Calculated properties

When TaNbCo₆ (space group Fm3̄m) is calculated with MACE-MPA-0 (machine-learned potential), the formation energy is -0.19 eV per atom.